Computed values

α-quartz germanium oxide (space group P3_121), Rh substitutional on Ge, 16.7% Rh-doped; optB86b-vdW; net spin moment of the cell 1 μB; largest spin moment on one atom 0.589 μB
CsLa2CuSe4 (space group Cmcm), Sb substitutional on Se (next to 1 Cu), substituted fraction x = 1/16; r2SCAN+D3(BJ)-ATM; net spin moment of the cell 1 μB; largest spin moment on one atom 0.227 μB
CrAsO4 (space group Pnma), Pb substituting for Cr, 1 in 8; PBEsol; net spin moment of the cell 20 μB; largest spin moment on one atom 2.501 μB
ilmenite-type zinc metagermanate (space group R-3), Na substitutional on Ge, substituted fraction x = 1/8; r2SCAN+D3(BJ); net spin moment of the cell 3 μB; largest spin moment on one atom 0.421 μB
CaNi4O8 (space group R-3m), P substitutional on O (site 2 of 2), 12.5% P-doped; LDA+U; net spin moment of the cell 1 μB
PuO (space group R-3m), neutral Pu self-interstitial, cell size N_atoms = 28; PBEsol; net spin moment of the cell 0.233 μB; largest spin moment on one atom 4.322 μB
Na2ZnSn2S6 (space group Fdd2), Hg substitutional on Na, substituted fraction x = 1/8; r2SCAN; net spin moment of the cell 1 μB; largest spin moment on one atom 0.320 μB
Fe2Co3Ge (space group P-3m1), neutral Co vacancy defect (next to 5 Fe and 3 Ge), cell size N_atoms = 36; r2SCAN+rVV10; net spin moment of the cell 62.97 μB; largest spin moment on one atom 3.175 μB
zinc-blende indium monoarsenide (space group F-43m), neutral As vacancy defect, cell size N_atoms = 32; AM05 (remark: doubtful); net spin moment of the cell 0.331 μB; largest spin moment on one atom 0.019 μB
Na5WNO4 (space group Cmc2_1), Si substitutional on N, substituted fraction x = 1/4; PBEsol; net spin moment of the cell 1 μB; largest spin moment on one atom 0.266 μB
Mn3N2 (space group I4/mmm), F substituting for N, 1 in 16; HSE06; net spin moment of the cell 0.790 μB; largest spin moment on one atom 3.698 μB
Mg2TiSiN4 (space group Pmn2_1), neutral Si vacancy defect, cell size N_atoms = 32; MVS; net spin moment of the cell 3.996 μB; largest spin moment on one atom 0.571 μB
Fr2Ag2HfSe4 (space group C2), Hg substitutional on Ag (site 1 of 2), substituted fraction x = 1/8; r2SCAN; net spin moment of the cell 1 μB; largest spin moment on one atom 0.241 μB
MgGeP2 (magnesium germanium diphosphide) (space group I-42d), Ni substitutional on Ge, substituted fraction x = 1/8; LDA+U; net spin moment of the cell 1.998 μB; largest spin moment on one atom 0.799 μB
ordered In0.6Ga0.4N (space group R3m), neutral In vacancy defect (site 1 of 3), cell size N_atoms = 30; PBEsol; net spin moment of the cell 2.937 μB; largest spin moment on one atom 0.593 μB
hexagonal InGaO3 (space group P63/mmc), Na substituting for In, 1 in 6; vdW-DF-cx; net spin moment of the cell 2 μB; largest spin moment on one atom 0.212 μB